DFT results

DFT (LDA) run on HfPtSi2 (space group Pmc21), (0 1 0) slab, 6.8 Å thick finished: density of states within about 0.2 eV of the Fermi energy = 0.651 states/eV per atom